DFT results

Crystal  Symmetry  System  Method  Remark  Result
the reaction 2 NH2* → NH3* + NH* on Hf/N-terminated HfN(100)  -  -  harmonic transition-state theory on r2SCAN+rVV10//rev-vdW-DF2  the same calculation in rev-vdW-DF2 missed its lab check on barriers; the program warned about an electronic state  log10 of the forward rate constant in site⁻¹ s⁻¹ at 200 °C and unit coverages 2.7; log10 of the forward rate constant in site⁻¹ s⁻¹ at 300 °C and unit coverages 5.0; log10 of the forward rate constant in site⁻¹ s⁻¹ at 400 °C and unit coverages 6.5
ligand exchange reaction [Ni(NH3)3(H2O)3]²⁺ + NH3 → [Ni(NH3)4(H2O)2]²⁺ + H2O in water  -  -  r2SCAN-D4/SMD//B3LYP-D4 with 12 explicit outer waters  the same calculation in ωB97M-V/SMD missed its lab check; the method's mean absolute error on like measurements is 1.9 log units  log K for binding at 25 °C 1.3
reaction Al(hfac)* → Al* + hfac* on Ru(0001)  -  hfac: hexafluoroacetylacetonate  RPBE//rev-vdW-DF2  this method puts whole depositions too far uphill  energy of reaction with all species adsorbed separately 1.07 eV
amorphous Si3N4 with 4.3 NH2 and 4.3 NH per 100 Å² of surface  -  reaction N-H* + Hf(MeCp)2Me2 → N-Hf(MeCp)2Me* + CH4 (Hf(MeCp)2Me2 = dimethylbis(methylcyclopentadienyl)hafnium) at a full inhibitor layer of acetylacetone (enol) (bound by Hacac + NH2* → C5H7O2* + NH3; 3.4 per nm²), 10 Pa gas pressure, 1.16 nm² cell  transition-state theory on ωB97M-V//r2SCAN+rVV10  not checked against measurements; from a constrained structure, not a true saddle; its edge-sharing tetrahedra may be unusually reactive; one patch of a glass that a learned potential made; the slab has a lower form; with estimated vibrations  log10 of the rate constant from the adsorbed state in s⁻¹ at 250 °C -71.4
amorphous In-Ga-Zn-O (In:Ga:Zn = 1:2:1)  -  O atom (bonded to 1 In, 1 Ga and 2 Zn; 2.78 Å from the defect) at an O vacancy holding one H (charge -1; as H on metal; the missing O was bonded to 3 Ga; nearest metals Ga at 1.4 Å, Zn at 2.0 Å, Ga at 2.3 Å, Zn at 3.0 Å and Ga at 3.2 Å)  LAK on r2SCAN geometries  such values missed their lab check; a learned potential made the glass; metals trap two of the electrons, and in HSE06 such forms are almost never as stable as charge +1  NQCC C_Q for ¹⁷O -3.08 MHz
baddeleyite-type HfO2  -  substitutional Lu on the Hf site (LuHf), total spin moment of 1 μB in the 0 charge state and 0 μB in the -1 charge state  HSE06  the same atoms are lower as another defect; the host also self-traps holes; from an extrapolated curve; such barriers missed their lab check, and real ones can be far lower  height of the crossing point above the initial-state minimum in the configuration coordinate diagram, hole capture at q = -1 0.06 eV; Eb (Marcus), hole capture, q = -1 0.08 eV
low-density non-crystalline InGaZnO4 (mass density 4.75 g/cm³)  -  In atom (bonded to 6 O; 3.72 Å from the defect) at interstitial H (charge -1; as a hydroxyl; nearest metals Zn at 2.4 Å, Zn at 2.4 Å, Zn at 2.5 Å, Zn at 2.5 Å and Ga at 2.6 Å)  r2SCAN  not checked against measurements; a learned potential made the glass; it may ionize in a larger cell; metals trap two of the electrons, and in HSE06 such forms are almost never as stable as charge +1; without the cell's charged background, about 0.2 eV higher per unit of positive charge; with the core hole its sign may differ  initial-state chemical shift of the In 1s binding energy from its mean in the defect-free film -0.16 eV; initial-state ΔBE(In 1s) vs. the same atom without the defect -0.19 eV
aqueous [Ce(C6H4O2)(OH)(H2O)4]  -  distorted pentagonal bipyramidal, doublet, ligand bound by 2 phenolic O; ligand, in any protonation state: catecholate  B3LYP-D4/C-PCM with no outer waters  -  highest harmonic frequency 3838 cm⁻¹
amorphous In-Ga-Zn-O (In:Ga:Zn = 2:3:1)  -  In atom (neighbours O at 2.05, 2.09, 2.13, 2.34 and 2.38 Å; nearest metal Ga at 3.18 Å; 2.23 Å from the defect) at an O vacancy (charge +1; the missing O was bonded to 2 In and 2 Ga; nearest metals Ga at 1.8 Å, Ga at 2.1 Å, In at 2.2 Å, In at 2.5 Å and Zn at 3.3 Å)  LAK on r2SCAN geometries  not checked against measurements; a learned potential made the glass; the isotropic part lacks core polarization; this form is never the stable one in HSE06  ¹¹⁵In Fermi contact hyperfine coupling 111 MHz; principal value of A(¹¹⁵In) with the smallest magnitude 103 MHz; intermediate-magnitude principal value of the ¹¹⁵In hyperfine tensor 106 MHz; principal hyperfine parameter Aii of ¹¹⁵In (largest in magnitude) 123 MHz
GaN  -  interstitial Cl (Cl_i) diffusion, path: the lowest for long-range travel within one plane, charge -1  PBEsol  a rival form or path lies close; not checked against measurements  volume of migration, defined as +∂Em/∂p 4.9 Å3; strain derivative of the migration barrier for biaxial strain in the (001) plane (tensile positive) -155 meV/%; lower limit over orientations of the slope of hopping barrier versus tensile strain, uniaxial loading along [100] -62 meV/%; maximum strain derivative of the migration barrier over orientations, uniaxial stress along [100] (tensile strain positive) -31 meV/%
MgF2(101) surface  P42/mnm  rutile phase, relaxed 1×1 slab, thickness 17.7 Å, interlayer spacing at the cut 1.00 Å, F termination on both faces, F at a depth of 1.43 Å from the outermost atom  r2SCAN  -  vertical shift from the bulk lattice site (positive towards the vacuum) 0.06 Å; in-plane displacement from the bulk position 0.03 Å; net Bader charge -0.87 e; closest F-Mg contact 2.012 Å
one Cr adatom on free-standing monolayer 1H-MoS2 carrying a columnar O double substitution of S  -  at the relaxed adatom position  r2SCAN+rVV10  this method missed its lab check  d⊥ from the sheet mid-plane 2.40 Å
Si  -  Y substitutional (YSi), global-minimum configuration found for each charge state  HSEsol  -  lowest principal value of the force dipole tensor at defect charge q = -1, Fermi level at the top of the valence band (positive when it dilates the crystal) 3.9 eV; P2 (principal elastic dipole components ordered P1 ≤ P2 ≤ P3, positive = expansive), q = -1, EF = E_VBM 5.7 eV; most positive principal value of the elastic dipole tensor for charge state -1, Fermi level pinned at the VBM (positive for an expansive defect) 5.7 eV
aqueous cleavage of the Si-N bond of Si(NH2)3-N(SiH3)2 (a cluster model of silicon nitride) by HO2⁻ (keeping its O-O bond)  -  microsolvated by 3 extra waters, 1 mol/L etchant, associative route  PBE0-D3(BJ)/SMD//B3LYP-D4  this method missed its lab check; ωB97M-V's Si-N barriers are far below those from measured etch rates  ΔG‡ at 25 °C (maximum rise in G from the reactants or any prior minimum) 66.7 kJ/mol; log10 of the pseudo-first-order Eyring rate constant per bond in s⁻¹ at 25 °C and 1 mol/L etchant 1.1
stack of MoS2, MoS2 and WS2 (bottom to top) in AbA BcB AbA stacking  -  stacking notation starts at the bottom, capitals mark anions, common in-plane lattice imposed on the layers  LDA  not checked against measurements  interplanar spacing across the van der Waals gap between layers 1 and 2 from the bottom 2.890 Å; interplanar spacing across the van der Waals gap between layers 2 and 3 from the bottom 2.913 Å
isolated neutral Ga–Ta atom pair  -  lowest-energy state found, μ > 0 for Ta(δ+) polarity  scalar-relativistic r2SCAN  -  permanent dipole moment (PDM) at R = 2.4 Å 0.35 D
Si–O bond hydrolysis of the low-k SiCOH model cluster Si(CH3)(OH)2-OSiH3 in liquid water  -  associative route in pure H₂O, 3 explicit waters in addition to the reactants  ωB97M-V/SMD//B3LYP-D4  this method missed its lab check  free energy of the pre-reaction complex with respect to the isolated reactants at 25 °C 11.2 kJ/mol; free energy ΔG of the reaction intermediate referenced to infinitely separated reactants (adduct, 25 °C) 108.6 kJ/mol; product-complex free energy at 25 °C, referenced to the free reactants 26.0 kJ/mol
amorphous TiO2 with 4.1 OH per 100 Å² of surface  -  reaction O-H* + TiCl4 → O-TiCl3* + HCl at a full inhibitor layer of aniline (bound by aniline + OH* → C6H6N* + H2O; 2.7 per nm²), 10 Pa gas pressure, 1.46 nm² cell  transition-state theory on rev-vdW-DF2//r2SCAN+rVV10  not checked against measurements; one patch of a glass that a learned potential made; with estimated vibrations  log10 of the site-normalized net reaction rate in s⁻¹ at 150 °C, with competing channels neglected 3.6; log10 of the site-normalized net reaction rate in s⁻¹ at 250 °C, with competing channels neglected 4.2; log10 of the site-normalized net reaction rate in s⁻¹ at 350 °C, with competing channels neglected 4.2
pristine RuAl(110)  -  surface Ru atom (bonded to 6 Al and 4 Ru, and to C and S of the adsorbate; 0.2 Å above the adsorbate-free surface's top heavy atom) beside reacted thiophene (rearranged), 1.00 nm⁻² coverage  r2SCAN ΔSCF on r2SCAN+rVV10 geometries  its lab check passed, but had no case like this; its calibration, in a metal, may not carry over; other products may be lower  EB(Ru 3d5/2) (EF = 0, calibrated to one experimental line) 279.32 eV
gas-phase reaction Ti(C5Me5)(OMe)3 + H2 → TiH(OMe)3 + C5Me5H  -  -  transition-state theory on ωB97M-V//PBE0-D3(BJ)  not checked against measurements  common logarithm of the pseudo-unimolecular rate constant in s⁻¹ at 200 °C with the co-reactant at 100 Pa -21.1; common logarithm of the pseudo-unimolecular rate constant in s⁻¹ at 300 °C with the co-reactant at 100 Pa -16.9; common logarithm of the pseudo-unimolecular rate constant in s⁻¹ at 400 °C with the co-reactant at 100 Pa -13.9
amorphous WO3 slab with a surface OH density of 4.1 per nm², modeling the native oxide on tungsten  -  reaction [C4H9S]* + MoO2Cl2 → Cl* + [C4H9S]MoO2Cl at a full inhibitor layer of butanethiol (bound by BuSH + OH* → C4H9S* + H2O; 4.1 per nm²), less one molecule per cell,, in-plane cell area 1.46 nm²  rev-vdW-DF2//r2SCAN+rVV10  not checked against measurements; one patch of a glass that a learned potential made; other bonds change too; the separated products may be too high  reaction energy to the fully separated products, referenced to the separated reactants 0.29 eV
a Si dangling bond (backed by three Si) with N in place of the Si near the interface of Al2O3 on Si(001)  -  0.6 Å into the Si from interface 2, the lower (001) face of Si against Al2O3  HISS  one site in one model; shallow levels aren't counted  charge state stable for all Fermi levels in the Si band gap 0.00 e
Si-terminated hexagonal MoSi2(10-11) with adsorbed HBr  -  -  rev-vdW-DF2  this method missed its lab check  ΔE_ads (negative for stable adsorption) -0.29 eV
amorphous In-Ga-Zn-O (In:Ga:Zn = 1:1:4)  -  O atom (bonded to 1 Ga and 3 Zn; 2.43 Å from the defect) at an O vacancy holding one H (charge -1; as H on metal; the missing O was bonded to 1 In and 3 Zn; nearest metals Ga at 1.5 Å, In at 1.8 Å, Zn at 2.5 Å, Zn at 2.6 Å and Zn at 3.3 Å)  LAK on r2SCAN geometries  such values missed their lab check; a learned potential made the glass; metals trap two of the electrons, and in HSE06 such forms are almost never as stable as charge +1  NQCC C_Q for ¹⁷O 1.13 MHz
the reaction SiClN(C(CH3)(NCH3))(CH3)* → SiN(C(CH3)(NCH3))(CH3)* + Cl* on Si-terminated NiSi2(111)  -  -  RPBE//rev-vdW-DF2  not checked against measurements  energy of reaction with all species adsorbed separately -0.32 eV
F-43m phase of InAs with P-for-As substitution at 6.25% of the As positions (doping level 1.1×10²¹ cm⁻³)  -  without spin-orbit coupling, r2SCAN+rVV10 cell size and shape kept as before doping, periodically spaced neutral dopants  HSE06 on r2SCAN geometries  not checked against measurements  impurity potential seen by electrons 1.19 eV from EC at a crystal momentum transfer of 1.03 Å⁻¹ (rms matrix element × V_cell) 2 eV Å³
clean W(110)  -  reaction Hf(OiPr)4 → C12H27HfO4* + H* (by C-H scission; Hf(OiPr)4 = tetraisopropoxohafnium) at a full inhibitor layer of butanethiol (bound by BuSH → C4H9* + S* + ½ H2; 2.7 per nm²), in-plane cell area 1.48 nm²  optB88-vdW//r2SCAN+rVV10  not checked against measurements; an unconfirmed saddle; its electronic state is in doubt  activation barrier relative to the adsorbed state 1.39 eV
gas-phase dissociative ionization e⁻ + AlMe3(NCMe) → AlMe3⁺ + MeCN + 2 e⁻  -  NCMe: acetonitrile  ωB97M-V//ωB97X-D3(BJ)  not checked against measurements  thermochemical threshold at 0 K 9.60 eV
B-doped zinc-blende GaN (4.17% of cations replaced)  -  0 GPa, Ga46B2N48 quasirandom supercell, single configuration  PBEsol  not checked against measurements  a 4.461 Å
Al2O3 layer on the (0001) surface of Al0.25Ga0.75N  -  N atom (bonded to 3 Al at 1.77 to 1.82 Å; 0.2 Å from the defect's centre; 1.0 Å into the amorphous Al2O3 from the interface at the N face (000-1) of Al0.25Ga0.75N) at an O vacancy (charge 0; 1.1 Å into the amorphous Al2O3 from the interface at the N face (000-1) of Al0.25Ga0.75N) in a stack  HSE06 ΔSCF  atoms' shifts narrowly missed their lab check; one small model of the interface; the glass has partly ordered; atoms move off their sites  N 1s chemical shift relative to the same atom in the absence of the defect -1.33 eV
reaction AlH2(Me-amd)* → AlH(Me-amd)* + H* on Al/Ir-terminated IrAl(110)  -  Me-amd: N,N'-dimethylacetamidinate  RPBE//rev-vdW-DF2  -  apparent activation barrier, referenced to the gas-phase reactant -2.92 eV
HfSb2  P4/nmm  -  r2SCAN  -  lattice constant a 4.121 Å; c-axis lattice parameter 8.556 Å